{"compound": "RbFe2P2", "space_group": "I4/mmm", "system": "no spin", "method": "r2SCAN meta-GGA", "formation energy from the elements [eV atom⁻¹]": -0.39}
{"compound": "magnesium phosphide MgP2", "space_group": "Pna21", "method": "r2SCAN meta-GGA", "formation energy from the elements [eV atom⁻¹]": -0.48}